First-principles data

- KLi2AcBi2 (space group P-3m1): r2SCAN enthalpy of formation -0.9 eV per atom
- Ru3Al2Si (space group Cmmm), +3% biaxial strain in the (100) plane: r²SCAN+rVV10 calculated band gap Eg 0.0 eV
- LaMnGe (space group Pmmn), spiral order, spins rotating in 90° steps: PBEsol magnetic moment per atom 0.0 μB/atom
- KScSe2 (space group P3m1): MGGAC (remark: doubtful) conduction-band effective mass 1.06 m₀
- Ti4CrMoPt2 (space group P4/mmm): r2SCAN (remark: doubtful: the cells may be in different spin or electronic states, so their differences needn't come from the stated change) enthalpy of formation -0.6 eV per atom
- Y2MnS4 (space group Fd-3m), uniaxial [001] strain of +2%: HSE06 magnetic moment per atom 0.7 μB/atom
- HfV2C (space group Cmcm): r2SCAN enthalpy of formation -0.4 eV per atom
- Mn4GaAlN2 (space group P-6m2): HSE06 maximum spin magnetic moment on a single atom 3.239 μ_B
- ordered FrNa0.5Li0.5Te (space group P-4m2): MVS calculated band gap Eg 3.1 eV
- ordered CsEuP0.5As0.5 (space group P4mm): HSE06 (remark: doubtful: it includes the strain energy of another functional's geometry) enthalpy of formation -0.9 eV per atom
- TiCoGe (space group P-62m): r2SCAN mean atomic volume 14 Å^3/atom
- La2AsBi (space group P4/mmm): PBEsol relative energy vs. R-3m ordering 55.30 meV atom⁻¹